Calculated properties

crystal	space group	system	method	result
Au3In	Pmmn	(001) surface, 15.4 Å film	optB88-vdW	work function 4.93 eV
In3Te4	P-43m, cubic	Bi_In defect, sublattice concentration 1/12	OFR2	mean density of states in a window of roughly ±0.4 eV centred on E_F 0.342 states/eV per atom
Nb4CuSi	P4/mcc, tetragonal	Pt_Cu defect, sublattice concentration 1/4	PET-MAD-S 1.6 (machine-learned potential)	substitution energy E_sub -1.62 eV
Hf2PdSi2	Immm	(100) surface, 3.8 Å film	hybrid DFT (HSE06)	mean density of states in a window of roughly ±0.2 eV centred on E_F 0.761 states/eV per atom
Sc2SbS	Pnma	(001) surface, 6.5 Å film	DFT (r2SCAN)	specific surface energy 1.45 J/m^2
(110)-oriented La2CoAg surface	P21/m, monoclinic	thickness t = 10.3 Å	DFT (r2SCAN)	specific surface energy 0.79 J/m^2
RuRh2Pd	P4/mmm, tetragonal	Cu_Ru defect, sublattice concentration 1/8	DFT-PBEsol	mean density of states in a window of roughly ±0.4 eV centred on E_F 1.187 states/eV per atom
Pb2RuBiO6	-	(001) film, ca. 8 Å thick, in the ordered crystal's own setting, outermost Pb sites occupied by Ba	HISS	E_vac − E_CBM 1.39 eV
Sc8As3Te4S	R-3m, rhombohedral	-	DFT (r2SCAN)	mean density of states in a window of roughly ±0.4 eV centred on E_F 0.472 states/eV per atom
In5NP2Sb2	R3m	(11-20) surface, 8.4 Å film	r2SCAN+SOC	computed band gap E_g 0.65 eV
Ga7P3As4	Imm2, orthorhombic	Sn_Ga defect (site 4 of 7), sublattice concentration 1/14	DFT (r2SCAN)	substitution energy E_sub 1.95 eV
TaIrCu4	F-43m, cubic	-	SevenNet-l3i5 (machine-learned potential)	volume per atom 12.8 Å3/atom